First-principles data

Sr3MnN4 (P1) by r2SCAN → density of states at the Fermi level 0.25 per eV per atom
Y6CO2N3 (C2/m) by r2SCAN → nitrogen 2p occupation number per atom 4.2, N 2p-band center vs. EF (occupied states) -3.57 eV